hydrogen-passivated silicon (110) surface, reaction SiH4(g) + H* → SiH3* + H2(g) (exchange with a surface group; the molecule's Si atom gives one of its own H atoms to the leaving group, and takes the surface's) at a surface Si atom, 1.25 nm² cell | transition-state theory on RPBE//r2SCAN+rVV10 (remark: not checked against measurements) | lg(r/s⁻¹) per free surface site, gas → TS, 1 Torr, 400 °C -11.9 | lg(r/s⁻¹) per free surface site, gas → TS, 1 Torr, 600 °C -7.8 | lg(r/s⁻¹) per free surface site, gas → TS, 1 Torr, 800 °C -5.1 | lg(r/s⁻¹) per free surface site, gas → TS, 1 Torr, 1000 °C -3.3